Computed values

* Cu(111) (bare) versus a-Al₂O₃ with 7.2 F nm⁻², initial uptake of tetrakis(ethylmethylamido)hafnium with no inhibitor, precursor at 10 Pa: transition-state theory on rev-vdW-DF2//r2SCAN+rVV10 (no better than guessing on published processes) (remark: this method missed its lab check on sticking probabilities; first steps on ideal surfaces, not a film's selectivity; one patch of a glass that a learned potential made; the slab has a lower form; this approach missed its lab check on selectivity; uptake on Cu(111) may be too high; uptake on fluorinated Al2O3 may be too high) uptake rate ratio, Cu(111) versus fluorinated Al₂O₃ (log10), at 150 °C 0.0, uptake rate ratio, Cu(111) versus fluorinated Al₂O₃ (log10), at 250 °C -0.4, uptake rate ratio, Cu(111) versus fluorinated Al₂O₃ (log10), at 350 °C -1.4